Computed values

- wurtzite CdSe in P63mc, +1% uniaxial strain along [1-100]: M05-2X theoretical smallest direct gap 3.814 eV; vs measured: unstrained CdSe (P63mc): band gap 1.74 eV (300 K)
- ordered Sc<sub>0.5</sub>In<sub>0.5</sub>N in R-3m, rhombohedral, +1.6% (0001) biaxial strain: HSE theoretical smallest direct gap 3.336 eV
- Pb<sub>3</sub>SrS<sub>4</sub> in R-3m, rhombohedral, under uniaxial strain of -0.5% in the [1-100] direction: r²SCAN+rVV10 theoretical smallest direct gap 1.168 eV
- TaCoSn in F-43m, on the lattice of VCoSn: DD-RSH-CAM theoretical smallest direct gap 1.453 eV, largest local magnetic moment (spin contribution) 0.000 μB